Computed values

Formula  Symmetry  Theory  Result
Pb2IF3  Cmcm  HSE06  calculated smallest direct band-gap energy Eg,dir 3.92 eV; bandgap calculated with spin–orbit coupling (SOC) 3.42 eV; calculated smallest same-k valence-to-conduction gap with SOC 3.46 eV
CaGaNbO5  C2/c  HSE06  calculated smallest direct band-gap energy Eg,dir 4.59 eV; bandgap calculated with spin–orbit coupling (SOC) 4.54 eV
ZnNa₄As₂  R-3m  HSE06  calculated smallest direct band-gap energy Eg,dir 1.38 eV; bandgap calculated with spin–orbit coupling (SOC) 1.13 eV
IrMg₂CuO₆  P1  HSE06  calculated smallest direct band-gap energy Eg,dir 1.69 eV
ZrSe₂S  P2₁/m  HSE06  calculated smallest direct band-gap energy Eg,dir 1.39 eV; bandgap calculated with spin–orbit coupling (SOC) 1.24 eV
HgCa₃Br₈  R-3m  HSE06  calculated smallest direct band-gap energy Eg,dir 2.85 eV; bandgap calculated with spin–orbit coupling (SOC) 2.79 eV; calculated smallest same-k valence-to-conduction gap with SOC 2.79 eV
RhMgF₅  C2/c  HSE06  calculated smallest direct band-gap energy Eg,dir 3.62 eV; bandgap calculated with spin–orbit coupling (SOC) 3.57 eV
Pb₃Rb₂Br₈  C2/m  HSE06  calculated smallest direct band-gap energy Eg,dir 3.96 eV; bandgap calculated with spin–orbit coupling (SOC) 3.38 eV; calculated smallest same-k valence-to-conduction gap with SOC 3.45 eV